Q: What does r2SCAN meta-GGA give for CoSn (P6/mmm) (remark: another defect is cheaper)?
A: The formation energy E_f of the most favorable swap defect between two different elements is 3.48 eV.

Q: What does r²SCAN+rVV10 give for BaPtSe2 (Cmcm)?
A: The bulk modulus K is 40 GPa.

Q: What does r²SCAN+rVV10 give for the AsTeS2(010) surface (P1)?
A: The surface energy σ is 0.14 J/m2.

Q: What does r2SCAN meta-GGA give for the (-111) surface of Zr8Sn15TcO47F (P1)?
A: The surface energy σ is 1.19 J/m2.

Task: estimate the r2SCAN meta-GGA result for NaBa2AlO4 (P213).
Answer: net magnetic moment μ 0.00 μB per atom

Q: What does r2SCAN meta-GGA give for the Ac5Si3(0001) surface (P6_3/mcm)?
A: The surface energy σ is 0.73 J/m2.

Task: estimate the HSE06, as a correction to r²SCAN result for the BaGe2O5(001) surface (Cmce).
Answer: EA (HSE06) 1.86 eV and IP (HSE06, most stable facet) 5.82 eV

Q: What does r²SCAN+rVV10 give for Ag4Bi7As8 (P21/m)?
A: The mean atomic volume is 25.2 Å³ per atom.

Task: estimate the r2SCAN meta-GGA result for Ti18Al5Sn7N9 (Cm).
Answer: E_f -1.11 eV atom⁻¹

Task: estimate the r2SCAN meta-GGA result for ZnBe3Te4 (Pmn21).
Answer: mean atomic volume 24.0 Å³ per atom

Task: estimate the r²SCAN+rVV10 result for NaTeOF5 (P1).
Answer: calculated VBM–CBM gap 3.55 eV

Q: What does r2SCAN meta-GGA give for Ba3PdO4 (Pmmm)?
A: The net magnetic moment μ is 0.00 μB per atom.